DFT results

Formula & Functional & Remark & Thermochemical threshold Eth(0 K) [eV] \\
\hline
gas-phase DEA reaction ZrH3 + e⁻ → ZrH2⁻ + H & B2GP-PLYP-D3(BJ)//ωB97X-D3(BJ) & not checked against measurements; spin-contaminated & 2.47 \\